[rev-vdW-DF2] clean Au(111) single-crystal surface, ordered monolayer of the carboxylic acid C13H10O2 (R-COOH → RCOO* + ½ H2, R = biphenyl-4-yl), surface density 3.92 molecules per nm², 2 in each cell (remark: this kind of calculation missed its lab check; such changes were mostly too negative; without the herringbone reconstruction): work function shift ΔΦ on coating = -1.13 eV
[HSE06 hybrid DFT] Mg-Nb co-doped m-HfO2 (P21/c), 6.25 cat% Mg and 12.5 cat% Nb, zero pressure, one Hf26Nb4Mg2O64 SQS (remark: not checked against measurements): calculated electronic band gap (counting any defect levels) = 4.62 eV